Na on Si's site in 3C-SiC [F-43m] was studied in r²SCAN (remark: the spin is unsure), where its unpaired electron number in the q = 0 state equals 3, its unpaired electron number in the q = -1 state equals 2, its unpaired electron number in the q = -2 state equals 1, its μ_Na in the PAW sphere at defect charge state q = 0 equals 0.05 Bohr magnetons, its μ_Na in the PAW sphere at defect charge state q = -1 equals 0.04 Bohr magnetons and its μ_Na in the PAW sphere at defect charge state q = -2 equals 0.02 Bohr magnetons.